Simulation summary

| formula | symmetry | case | theory | remark | E_f [eV atom⁻¹] | expt. |
|---|---|---|---|---|---|---|
| ZrSiN2O | Cm, monoclinic | - | LDA | - | -2.0 | - |
| NaSbN2 | I-42d, tetragonal | - | PET-MAD-S 1.6 (machine-learned potential) | - | 0.1 | - |
| ScGe2SbS5 | P3m1, trigonal | two-dimensional crystal, 1-layer | rev-vdW-DF2 | - | -0.8 | - |
| rocksalt lead monotelluride | - | - | LDA | doubtful: it includes the strain energy of another functional's geometry | -0.4 | formation enthalpy -69.5 kJ/mol |
| WMoN2 | P3m1, trigonal | - | r2SCAN | - | -0.2 | - |
| TaMoS4 | Pm, monoclinic | - | LDA | doubtful: it includes the strain energy of another functional's geometry | -1.2 | - |
| CaCuP | P63/mmc, hexagonal | - | PBE | - | -0.9 | - |
| Mo2WO9 | Cmmm, orthorhombic | - | r2SCAN | - | -2.1 | - |
| Ga2Al2BiAs3 | Fmm2, orthorhombic | - | r2SCAN | doubtful: it includes the strain energy of another functional's geometry | -0.4 | - |
| SeS11 | C2 | - | PBE+D3(BJ) | - | -0.1 | - |
| Pt3Ni3Ge2Si | Pm, monoclinic | - | RPBE | - | -0.4 | - |
| WMoTe4 | Pmn21, orthorhombic | - | MACE-MPA-0 (machine-learned potential) | doubtful: it includes the strain energy of another functional's geometry | -0.2 | - |
| VWN2 | Imm2, orthorhombic | - | r2SCAN | - | -0.9 | - |
| c-sodium tetrathioantimonate | - | - | PET-OMat-S (machine-learned potential) | - | -0.8 | - |
| Zr2SSe3 | Cm, monoclinic | - | rev-vdW-DF2 | - | -1.5 | - |
| HfMoP | P-62m, hexagonal | - | PET-MAD-S 1.6 (machine-learned potential) | - | -1.0 | - |
| wurtzite aluminium antimonide | - | - | LDA | doubtful: it includes the strain energy of another functional's geometry | -0.1 | AlSb (zincblende, F-43m): formation enthalpy -50.2 kJ/mol (300 K) |
| PaSO | F-43m, cubic | - | MACE-MPA-0 (machine-learned potential) | - | -2.2 | - |
| Na8TiSn3O12 | C2, monoclinic | - | WC | doubtful: it includes the strain energy of another functional's geometry | -2.0 | - |
| Si2CGe | R3m | - | PBE | doubtful: it includes the strain energy of another functional's geometry | 0.4 | - |
| In2Ga3N2As3 | Imm2, orthorhombic | - | MACE-MPA-0 (machine-learned potential) | - | -0.1 | - |
| Ti3Co3SiGe2 | P-6, hexagonal | - | r2SCAN | doubtful: it includes the strain energy of another functional's geometry | -0.6 | - |
| ZrTiN | Pmn21 | - | PBE | - | -1.2 | - |
| BaLu2Zr | P-6m2, hexagonal | - | PBEsol | - | 0.2 | - |
| Si7C3Ge4 | Imm2, orthorhombic | - | PET-OMAD-S (machine-learned potential) | - | 0.2 | - |
| Hf3CoRu2B3 | Amm2 | - | SevenNet-0 (machine-learned potential) | - | -0.7 | - |
| Mg2Cd2SeTe3 | C2, monoclinic | - | LAK | doubtful: it includes the strain energy of another functional's geometry | -0.9 | - |
| Zr2NbMoC4 | C2/m, monoclinic | - | MACE-MPA-0 (machine-learned potential) | - | -0.6 | - |
| SnGe3S2Se6 | - | two-dimensional crystal | r2SCAN | doubtful: it includes the strain energy of another functional's geometry | -0.2 | - |
| spinel zinc indate | - | - | r²SCAN+D4 | - | -1.8 | - |
| Zn4TeSe3 | P-43m, cubic | - | TPSS | - | -0.6 | - |
| LuTlAsCl | R3m, rhombohedral | - | LDA | doubtful: it includes the strain energy of another functional's geometry | -1.2 | - |